Simulation summary

When Mn substituting for Ni at the Σ3 (111)[1-10] symmetric tilt grain boundary in CsCl-type NiAl (7.04 solute atoms per nm²) is calculated with PBEsol + Landauer transport (remark: the same calculation in r2SCAN missed its lab check on pure metals' clean boundaries; what a magnetic solute adds depends strongly on the functional; may not be converged), the excess specific resistance relative to the clean boundary is 0.525 fΩ m², the specific resistance is 1.20 fΩ m², the ⟨R⟩, average electron reflection probability is 56.6 % and the area-normalised Landauer conductance, G/A is 0.4702 ×10¹⁵ S/m².
When the C impurity in a Σ13 [001](510) symmetric tilt boundary of BCC Mo (interstitial, 3.95 solute atoms per nm²) is calculated with r²SCAN + Landauer transport (remark: this method missed its lab check on pure metals' clean boundaries; may not be converged), the excess specific resistance relative to the clean boundary is 0.296 fΩ m², the specific resistance is 0.884 fΩ m², the ⟨R⟩, average electron reflection probability is 52.2 % and the area-normalised Landauer conductance, G/A is 0.5905 ×10¹⁵ S/m².
We ran LAK + Landauer transport on S at the Σ5 CSL twist boundary on the (001) plane of fcc Cu (substituting for Cu, 1.56 solute atoms per nm²) (remark: the same calculation in r2SCAN missed its lab check on pure metals' clean boundaries; the solute changed the boundary's structure; may not be converged) and found that its excess specific resistance relative to the clean boundary is 0.222 fΩ m², its specific resistance is 0.378 fΩ m², its ⟨R⟩, average electron reflection probability is 29.5 % and its area-normalised Landauer conductance, G/A is 0.7785 ×10¹⁵ S/m².
We ran r²SCAN + Landauer transport on Ni replacing Si at a (111) twin boundary in NiSi (MnP-type) (0.88 solute atoms per nm²) (remark: this method missed its lab check on pure metals' clean boundaries; may not be converged) and found that its excess specific resistance relative to the clean boundary is 0 fΩ m², its specific resistance is 1.55 fΩ m², its ⟨R⟩, average electron reflection probability is 48.7 % and its area-normalised Landauer conductance, G/A is 0.3139 ×10¹⁵ S/m².
When P at the (11-21)[1-100] symmetric tilt grain boundary in hcp Ru (substituting for Ru, 4.77 solute atoms per nm²) is calculated with r²SCAN + Landauer transport (remark: this method missed its lab check on pure metals' clean boundaries; the solute changed the boundary's structure; may not be converged), the excess specific resistance relative to the clean boundary is 0.409 fΩ m², the specific resistance is 0.805 fΩ m², the ⟨R⟩, average electron reflection probability is 55.9 % and the area-normalised Landauer conductance, G/A is 0.6937 ×10¹⁵ S/m².
When Co substituting for Ru at the Σ3 (111)[1-10] symmetric tilt grain boundary in CsCl-type RuAl (3.24 solute atoms per nm²) is calculated with LDA + Landauer transport (remark: the same calculation in r2SCAN missed its lab check on pure metals' clean boundaries; the functionals differ widely on the added resistance; what a magnetic solute adds depends strongly on the functional; the functionals differ on the solute's moment; may not be converged; its magnetic state is unsure), the excess specific resistance relative to the clean boundary is -0.3 fΩ m², the specific resistance is 1.19 fΩ m², the ⟨R⟩, average electron reflection probability is 62.3 % and the area-normalised Landauer conductance, G/A is 0.5226 ×10¹⁵ S/m².
When fcc Rh Σ5 (310)[001] symmetric tilt grain boundary with W segregant (substituting for Rh, 4.38 solute atoms per nm²) is calculated with PBEsol + Landauer transport (remark: the same calculation in r2SCAN missed its lab check on pure metals' clean boundaries; may not be converged), the excess specific resistance relative to the clean boundary is 0.137 fΩ m², the specific resistance is 0.681 fΩ m², the ⟨R⟩, average electron reflection probability is 61.5 % and the area-normalised Landauer conductance, G/A is 0.9039 ×10¹⁵ S/m².
When S substituting for Al at the (211) twin boundary in θ-CuAl2 (2.71 solute atoms per nm²) is calculated with r²SCAN + Landauer transport (remark: this method missed its lab check on pure metals' clean boundaries; may include another fault beside the boundary; may not be converged), the excess specific resistance relative to the clean boundary is 0.295 fΩ m², the specific resistance is 1.21 fΩ m², the ⟨R⟩, average electron reflection probability is 53.5 % and the area-normalised Landauer conductance, G/A is 0.4426 ×10¹⁵ S/m².
When Co at the Σ11 (113)[1-10] STGB of Ir (fcc) (substituting for Ir, 8.16 solute atoms per nm²) is calculated with PBEsol + Landauer transport (remark: the same calculation in r2SCAN missed its lab check on pure metals' clean boundaries; what a magnetic solute adds depends strongly on the functional; may not be converged), the excess specific resistance relative to the clean boundary is 0.127 fΩ m², the specific resistance is 0.406 fΩ m², the ⟨R⟩, average electron reflection probability is 45.4 % and the area-normalised Landauer conductance, G/A is 1.118 ×10¹⁵ S/m².